DFT results

CdI2-type HfS₂, +1.5% shear strain between [1-100] and [11-20] | r2SCAN+D3(BJ) | lowest optical phonon at the zone centre (negative if imaginary) 155.5 cm⁻¹ | mean lattice thermal conductivity at 300 K 13.43 W/(m K) | lattice thermal conductivity across the c axis at 300 K 18.69 W/(m K) | mean lattice thermal conductivity at 300 K with a single isotope of each element 13.53 W/(m K)